Computed values

Ba2SiS4 (Ama2), neutral S-on-Si antisite, 28-atom cell, from the pure elements; WC (remark: doubtful: it includes the strain energy of another functional's geometry); defect formation energy: 3.91 eV
Bi2Ti2O7 (C2/m), (110) surface, 16.7 Å film; DFT-HSE06; calculated smallest direct gap: 3.977 eV; vs lab value: bulk Bi2Ti2O7 (Fd-3m): band gap = 2.9 eV (powder)